Simulation summary

Crystal & Symmetry & Theory & Result \\
\hline
CaRh2Ga2 & P4/mbm & r2SCAN & EFG tensor eigenvalue V_zz for Ca 6.88 ×10²¹ V/m²; calcium electric field gradient (EFG) asymmetry parameter 0.00; modulus of the calcium nuclear quadrupole coupling e²Qq/h 6.79 MHz; position of the highest-frequency peak in the calcium NQR spectrum 1.46 MHz; EFG tensor eigenvalue V_zz for Rh -8.35 ×10²¹ V/m²; rhodium electric field gradient (EFG) asymmetry parameter 0.14 \\
Mg14CoBi & P-6m2 & r2SCAN & modulus of the bismuth nuclear quadrupole coupling e²Qq/h 155 MHz; position of the highest-frequency peak in the bismuth NQR spectrum 25.8 MHz \\
Na4Mn3TaS8 & R-3m & r2SCAN & DOS at E_F with SOC 0.33 per eV per atom; cohesion energy calculated with SO coupling 4.02 eV per atom \\
Sc3MgS & Pm-3m & r2SCAN & mean atomic volume 23.1 Å^3/atom \\